Crystal  System  Method  Remark  ΔE_vac vs. the unmodified surface (referenced to the potential deep in the slab) [eV]
restructured form of adsorbate-free β-Si3N4(0001) with 1.3 nm⁻² substitution sites, each 2 N → 3 O  simulation cell with a 1.50 nm² cross-section parallel to the surface  RPBE//r2SCAN+rVV10  a rebuilt layer, which a real surface needn't reach  0.25